Simulation summary

SrIr<sub>2</sub>In<sub>9</sub> (space group P6/mmm, #191) | N12 | density of states within about 0.4 eV of the Fermi level: 0.315 states/eV per atom
MgMnSn<sub>4</sub> (space group Fmmm, #69), neutral missing manganese atom, 24-atom supercell | DFT-r2SCAN | density of states within about 0.4 eV of the Fermi level: 0.483 states/eV per atom | spin polarisation near the Fermi level: -3.03 % | net spin moment of the cell: 3.129 μB | largest spin moment on one atom: 3.725 μB
Zr<sub>3</sub>TaS<sub>8</sub> (space group R-3m, #166) | HSE06+D3(BJ) | density of states within about 0.4 eV of the Fermi level: 0.263 states/eV per atom
Sc<sub>2</sub>Pd<sub>8</sub>Te (space group P4/mmm, #123), neutral palladium antisite on the scandium site, 33-atom supercell | HISS | density of states within about 0.4 eV of the Fermi level: 0.290 states/eV per atom
1T-NbTe<sub>2</sub> (space group P-3m1, #164), tin substituting for tellurium, doped with 12.5% tin | optPBE-vdW | density of states within about 0.4 eV of the Fermi level: 0.663 states/eV per atom
LaScGa2 (space group P4/mmm), Hf substituting for La, 1 in 8 | r2SCAN+SOC | density of states within about 0.4 eV of the Fermi level: 0.579 states/eV per atom
MgLa<sub>2</sub>Ni<sub>3</sub>Sb<sub>4</sub> (space group P-4m2, #115), neutral magnesium antisite on the antimony site (site 3 of 3), 30-atom supercell | DFT-HSE06 | density of states within about 0.4 eV of the Fermi level: 0.302 states/eV per atom
PdAu3 (space group Pmm2), neutral H interstitial, 32-atom cell | HSE12s | density of states within about 0.4 eV of the Fermi level: 0.232 states/eV per atom
Ca<sub>8</sub>PdAu<sub>5</sub> (space group I-4, #82), neutral interstitial hydrogen, 28-atom supercell | optB86b-vdW | density of states within about 0.4 eV of the Fermi level: 0.505 states/eV per atom
Mg3Ag4Al (space group R-3m), Cd substituting for Al, 1 in 4 | HISS | density of states within about 0.4 eV of the Fermi level: 0.230 states/eV per atom
ordered YPt<sub>2</sub>Ge<sub>1.5</sub>Si<sub>0.5</sub> (space group P-4m2, #115), neutral interstitial hydrogen, 30-atom supercell | N12 | density of states within about 0.4 eV of the Fermi level: 0.395 states/eV per atom
TiNi<sub>4</sub>Au (space group F-43m, #216), neutral interstitial hydrogen, 24-atom supercell | r2SCAN+rVV10 | density of states within about 0.4 eV of the Fermi level: 0.661 states/eV per atom
ScMnFe4 (space group F-43m) | DFT-HSE06 | density of states within about 0.4 eV of the Fermi level: 0.605 states/eV per atom | spin polarisation near the Fermi level: -52.16 % | largest spin moment on one atom: 4.194 μB
hexagonal erbium trihydride | DFT-PBEsol | density of states within about 0.4 eV of the Fermi level: 0.908 states/eV per atom | spin polarisation near the Fermi level: -94.26 % | largest spin moment on one atom: 2.755 μB
ScRh<sub>2</sub>NiB (space group P4/mmm, #123), ruthenium substituting for rhodium, 1 of 12 replaced | DFT-HSE06 | density of states within about 0.4 eV of the Fermi level: 0.266 states/eV per atom
CaMg<sub>4</sub>Rh (space group Pmma, #51) | optB86b-vdW | density of states within about 0.4 eV of the Fermi level: 0.542 states/eV per atom
Au4Cu3Ga (space group Fmmm) | WC | density of states within about 0.4 eV of the Fermi level: 0.297 states/eV per atom
La<sub>2</sub>PtPdAsP (space group Cm, #8) | TM | density of states within about 0.4 eV of the Fermi level: 0.414 states/eV per atom
Mn2YGe2 (space group I4/mmm), neutral point defect V_{Ge}, 25 atoms per supercell | DFT-r2SCAN | density of states within about 0.4 eV of the Fermi level: 0.503 states/eV per atom | spin polarisation near the Fermi level: -31.52 % | net spin moment of the cell: 39.27 μB | largest spin moment on one atom: 3.989 μB
Zr<sub>4</sub>Co<sub>7</sub>Ge<sub>3</sub>Si<sub>3</sub> (space group R3m, #160) | optPBE-vdW | density of states within about 0.4 eV of the Fermi level: 0.532 states/eV per atom
W<sub>2</sub>Mo<sub>7</sub>Pt<sub>3</sub> (space group Pm, #6), tantalum substituting for tungsten (site 2 of 2), 1 of 4 replaced | AM05 | density of states within about 0.4 eV of the Fermi level: 0.865 states/eV per atom
PtPdNi<sub>6</sub> (space group P4/mmm, #123), indium substituting for palladium, 1 of 4 replaced | DFT-PBEsol | density of states within about 0.4 eV of the Fermi level: 1.465 states/eV per atom | spin polarisation near the Fermi level: -53.65 % | net spin moment of the cell: 17.06 μB | largest spin moment on one atom: 0.704 μB
Ge<sub>2</sub>SiC (space group Pm, #6), indium substituting for silicon (next to 3 C), 1 of 6 replaced | DFT-PBEsol (remark: doubtful: the average over energy may be far from the value at the Fermi level itself, and can even change the other way) | density of states within about 0.4 eV of the Fermi level: 0.094 states/eV per atom
In<sub>3</sub>BiTe<sub>4</sub> (space group Pmmn, #59), zinc substituting for indium (site 2 of 2), 1 of 12 replaced | HISS | density of states within about 0.4 eV of the Fermi level: 0.358 states/eV per atom
TaMo<sub>3</sub>Se<sub>8</sub> (space group Pm, #6) | r2SCAN+D3(BJ) (remark: doubtful: the average over energy may be far from the value at the Fermi level itself, and can even change the other way) | density of states within about 0.4 eV of the Fermi level: 0.306 states/eV per atom
L12 PtNi<sub>3</sub> (space group Pm-3m, #221), copper substituting for nickel, 1 of 24 replaced | DFT-PBEsol | density of states within about 0.4 eV of the Fermi level: 1.499 states/eV per atom | spin polarisation near the Fermi level: -47.52 % | net spin moment of the cell: 17.31 μB | largest spin moment on one atom: 0.732 μB
Cu<sub>4</sub>SnSb (space group F-43m, #216) | WC | density of states within about 0.4 eV of the Fermi level: 0.322 states/eV per atom
V<sub>2</sub>Ir<sub>3</sub>Al (space group P4/mmm, #123), germanium substituting for aluminum, 1 of 4 replaced | r2SCAN+SOC | density of states within about 0.4 eV of the Fermi level: 0.741 states/eV per atom
Nb<sub>6</sub>Mo<sub>5</sub>Co (space group C2/m, #12), neutral missing molybdenum atom (site 2 of 3), 24-atom supercell | r2SCAN+rVV10 | density of states within about 0.4 eV of the Fermi level: 0.718 states/eV per atom
6R-TaS<sub>2</sub> | rev-vdW-DF2 | density of states within about 0.4 eV of the Fermi level: 0.514 states/eV per atom
Ta3Sn (space group Pm-3n) | HISS | density of states within about 0.4 eV of the Fermi level: 0.716 states/eV per atom
ErPtSb (space group F-43m, #216) | DFT-r2SCAN | density of states within about 0.4 eV of the Fermi level: 1.402 states/eV per atom | spin polarisation near the Fermi level: -95.38 % | largest spin moment on one atom: 2.876 μB